{"compound": "Ti(CH₃)I₃* + H* → TiI₃* + CH₄* on Al-terminated Al₃Ti(110)", "method": "rev-vdW-DF2", "remark": "a lower path, on which other bonds change too, may exist", "breaking Ti-C bond distance at the TS [Å]": 2.33, "forming C-H bond distance at the TS [Å]": 1.56, "abs(ν_imag) at the TS, rigid slab [cm⁻¹]": 931, "total net Bader charge of the adsorbed species in the TS geometry [e]": -1.45, "ZPE correction to E_a,fwd [eV]": -0.02}
{"compound": "surface-bound Mo(NH₃)(CO) on (001)-oriented, Mo/N-terminated beta-phase Mo₂N", "method": "RPBE//rev-vdW-DF2", "remark": "the same calculation in rev-vdW-DF2 missed its lab check", "E_form (ref. Mo(s), CH₄(g), H₂O(g), NH₃(g), H₂(g)) [eV]": 2.17}
{"compound": "Hf(HBr)(NH)Br₂(ads) → Hf(NH)Br₂(ads) + HBr(ads) on mixed-terminated (Hf/N) HfN(100)", "method": "rev-vdW-DF2", "remark": "this method missed its lab check; freeing the products takes more than this barrier; a reactant or product has no intact minimum; further bonds break past the saddle", "activation energy from the adsorbed reactant [eV]": 0.12}
{"compound": "Si2H6 adsorbed on hydroxylated rutile SnO2(110), with 4.7 terminal OH and 4.7 bridging OH per nm²", "system": "coverage 0.78 per nm², intact", "method": "r2SCAN+rVV10", "remark": "at best metastable, as a reacted form is lower in r2SCAN+rVV10; some Bader basins are ill defined", "Q_Bader(adsorbate), net [e]": 0.02}
{"compound": "isolated neutral Ne–Bi diatomic system", "system": "state: lowest found, ratio: interaction energy / unscreened nuclear repulsion energy", "method": "scalar-relativistic r2SCAN", "remark": "not checked against measurements", "interatomic screening function at 0.6 Å separation": 0.0363, "interatomic screening function at 0.7 Å separation": 0.0252, "interatomic screening function at 0.8 Å separation": 0.0180}
{"compound": "Si(110), with one H on each top Si atom", "system": "reaction Si-H* + SiMe3(NMe2) → Si-SiMe3* + HNMe2 (ligand exchange on a hydrogen-ended surface), 1.25 nm² cell", "method": "ωB97M-V//r2SCAN+rVV10 with a CCSD(T) cluster correction", "remark": "not checked against measurements", "activation energy from the adsorbed state [eV]": 1.70, "transition state energy with respect to the isolated reactants [eV]": 1.21, "reverse barrier height with respect to the products in their adsorbed state [eV]": 1.24, "overall kinetic barrier for reaction and desorption (largest cumulative climb between any state and a later one) [eV]": 1.70}
{"compound": "hydroxyl-covered monoclinic HfO₂(1̄11) with OH densities of 2.3 nm⁻² (terminal) and 2.3 nm⁻² (bridging)", "system": "Si atom (in C5H13O2Si; bonded to 2 O and C, and to 2 O of the surface) of the adsorbed product of the step O-H* + Si(nPr)(OMe)3 → O-Si(nPr)(OMe)2* + MeOH, adsorbate coverage of 0.76 per nm²", "method": "r2SCAN ΔSCF on r2SCAN+rVV10 geometries", "remark": "its lab check passed, but had no case like this; the product may have lower forms", "silicon 2p3/2 ionisation energy referred to the adsorbate-free surface's vacuum level after calibration against a single measured line [eV]": 106.78}
{"compound": "a 5-atom Ti cluster on a free monolayer of MoS2, with one top S in 16 missing", "system": "lowest form found, unreacted with the surface", "method": "PBEsol", "remark": "the same calculation in r2SCAN+rVV10 missed its lab check; each separated part has a vacancy of its own; rests on an intact structure that is metastable against reacting with the surface; the flat form isn't level", "energy gain per atom on clustering of isolated adatoms (positive if clustering is favourable) [eV]": -1.13, "single-atom removal energy, referenced to an isolated adatom on the surface [eV]": -1.16, "fragmentation energy into adsorbed clusters of 3 and 2 atoms [eV]": 0.41}
{"compound": "bare (110)-oriented tantalum surface", "system": "ordered monolayer of the phosphonic acid C18H39O3P (R-PO(OH)2 → RPO3H* + ½ H2, R = octadecyl)", "method": "r2SCAN+rVV10 on rev-vdW-DF2 geometries", "remark": "not checked against measurements; a small difference, which magnifies errors", "ΔE per added molecule (3.72 → 4.35 molecules/nm², ΔE < 0 favorable) [eV]": -3.3, "ΔE per added molecule (4.35 → 5.21 molecules/nm², ΔE < 0 favorable) [eV]": -4.5}
{"compound": "W (110), bare", "system": "reaction [C5H7O2]* + Mo(NtBu)2(NMe2)2 → NMe2* + [C5H7O2]Mo(NtBu)2(NMe2)* (Mo(NtBu)2(NMe2)2 = bis(tert-butylimido)bis(dimethylamido)molybdenum) at a full inhibitor layer of acetylacetone (enol) (bound by Hacac → C5H7O2* + ½ H2; 2.7 per nm²), 1.48 nm² surface unit cell", "method": "optB88-vdW//r2SCAN+rVV10", "remark": "not checked against measurements", "reaction energy from the separated reactants to the adsorbed products [eV]": 1.74}
{"compound": "zinc-blende BP", "space_group": "F-43m", "system": "Ge on B's site, charge +1, no free-carrier scattering, 1e20 defects/cm³", "method": "HSE06 (partly with r2SCAN force constants) + T-matrix and Boltzmann transport", "remark": "the same calculation in r2SCAN missed its lab check on dopants that give free carriers; from a small supercell, whose images affect the defect strongly", "reduction in lattice thermal conductivity at 300 K [%]": 66, "additional thermal resistivity at 300 K [m K/kW]": 3.6}
{"compound": "interstitial N₂ in a-InGaZnO₄ (cooling rate 270 K/ps)", "system": "cavity-adjacent position occupied in the 0 charge state by molecular N₂, both N atoms uncoordinated by metal, ε_F at the CBM, chemical potential taken from N₂ gas", "method": "r2SCAN", "remark": "a learned potential made the glass; not checked against measurements; without dispersion; one site in one model", "energy of formation for charge state 0 [eV]": 0.77}
{"compound": "+2 charged peroxide defect (self-trapped holes) in amorphous indium gallium zinc oxide (In:Ga:Zn = 3:2:1)", "system": "on atoms at most a few Å from an O site at the VB maximum, starting bond distances to Zn/Zn/In = 1.89/1.95/2.00 Å", "method": "r2SCAN", "remark": "a learned potential made the glass; not checked against measurements, and a related check on crystals missed; a single hole may be bound too weakly; one site in one model; a lower form of another sort isn't counted; the holes would rather be in the valence band", "correlation energy U [eV]": -0.43}
{"compound": "amorphous-phase Si₃N₄", "system": "reaction Si-N + NH3 → Si-NH2 + H-N of one molecule with one Si-N bond, attack on the Si of an SiN4 unit at one 1.8 Å bond chosen for a low saddle point, leaving N shared by 3 Si at 114° and 115° to that bond", "method": "rev-vdW-DF2 on r2SCAN+rVV10 geometries", "remark": "not checked against measurements; a learned potential made the glass; other bonds change too", "ΔE(free molecule + empty glass → pre-reaction complex) [eV]": -0.67}
{"compound": "Sn adatom on freestanding h-BN monolayer with a one-ring, six-atom pore, 6 rim atoms each bonded to one H", "method": "rev-vdW-DF2 on r2SCAN+rVV10 geometries", "remark": "the same calculation in r2SCAN+rVV10 missed its lab check", "maximum binding energy over all sites, relative to the free atom (positive = bound) [eV]": 0.63, "saddle-point energy for permeation relative to the free atom [eV]": 0.28, "most favourable site energy, adatom on the perfect sheet taken as zero [eV]": -0.12, "E_TS for penetration vs. adatom on the pristine sheet [eV]": 0.80}
{"compound": "(111) CdF₂", "system": "reaction Cd* + F* + SiCl4(g) → CdCl* + SiFCl3(g) at a top Cd atom (originally bonded to 7 F), surface unit cell of 1.50 nm²", "method": "ωB97M-V//r2SCAN+rVV10", "remark": "not checked against measurements", "energy of reaction for ligand uptake [eV]": -1.29}